DFT results

According to RPBE, the Σ77 (645)[11-2] symmetric tilt grain boundary in bcc Mo (remark: not checked against measurements) has a work of separation, W_sep of 3.85 J/m2.
According to optB88-vdW//rev-vdW-DF2, Si3H8 adsorbate on IrSi(011) with Si termination, indexed with axes b < a < c (remark: the same calculation in rev-vdW-DF2 missed its lab check; some starts fell apart, so it may be short-lived) has a surface binding energy of the adsorbate, E_b (negative if bound) of -0.63 eV and a ΔE_form (ref. SiH4(g) and H2(g)) of -0.43 eV.
According to RPBE on rescaled r²SCAN geometries, an isolated [110] nanowire with a diameter of 1.99 nm, made of Cu (Fm-3m) (periodic cell containing 69 atoms) has a density of states at the Fermi level of 0.364 states/(eV atom).
According to ωB97M-V/SMD//B3LYP-D4, the third intermediate in the aqueous cleavage of the Si-Ge bond of SiF3-GeH3 (a cluster model of SiGe) by OH⁻ (3 further explicit waters, etchant at 1 mol/L, associative path; at this point: with the bond broken and a new group on the center) has an IAO partial charge of the central Si of 2.12 e, a leaving-germanium IAO charge of -0.39 e and a Wiberg bond index (WBI) for the new Si-O bond of 0.90.
At the DFT (PBEsol) level, (Sc, Ta) co-doped rutile TiO2 with 1 Sc and 1 Ta on Ti sites in 8 formula units (minimum-energy configuration among those tried, relaxed to σ = 0, SG P1, ideal rutile axes a ≤ b, one domain, 0 K, constant strain) (remark: the same calculation in r2SCAN+rVV10 missed its lab check; functionals give different space groups; the cell is polar, so this may be a frozen ferroelectric's response; undoped rutile TiO2 comes out much too soft) shows a mean static dielectric constant ε_0 of 190, a total (electronic + ionic) dielectric constant along a of 211, a static κ along the b axis of 216 and a c-axis static κ of 142.
According to HSE06+D3(BJ)//r²SCAN+rVV10, Ir_1 on monolayer WSe2 (no reaction with the surface) (remark: the same calculation in r2SCAN+rVV10 missed its lab check) has a binding energy relative to the free atom (positive = bound) of 2.55 eV.
At the LC-ωPBE-D3(BJ)/SMD//B3LYP-D4 with no outer waters level, the ligand substitution [In(H2O)6]³⁺ + C3H5O3⁻ → [In(C3H5O3)(H2O)4]²⁺ + 2 H2O in water (ligand, in any protonation state: L-lactate) (remark: the same calculation in ωB97M-V/SMD missed its lab check; the method's mean absolute error on like measurements is 8.8 log units) shows a common logarithm of the equilibrium binding constant at 25 °C of 10.3.
At the RPBE at r²SCAN's lattice level, Si_Hf–F_i in m-HfO2 (charge -1, C1 symmetry, local vibrational mode: the 3rd highest of 4) (remark: its lab check passed, but had no case like this) shows a mode frequency (harmonic) of 953 cm-1.